First-principles data

Crystal	Symmetry	System	Functional	Mean radial shift ⟨Δr⟩ of the defect's first neighbours (negative if inward) [angstrom]	Maximum host-atom displacement [angstrom]
Fe8Zn	I4/mmm	neutral Fe vacancy (14-fold site), 27-atom cell	DFT (PBEsol)	-0.029	0.124
tetragonal TiTa₃	P4/mmm	neutral Ta vacancy (V_{Ta}) (next to 4 Ta and 4 Ti), 32-atom simulation cell	r2SCAN meta-GGA	-0.171	0.259